First-principles data

PBEsol run on LaYCuGe [No. 38] finished: mass density = 6.424 g cm⁻³, cell parameter a = 4.199 angstrom, lattice constant b = 4.164 angstrom, unit cell dimension c = 10.76 angstrom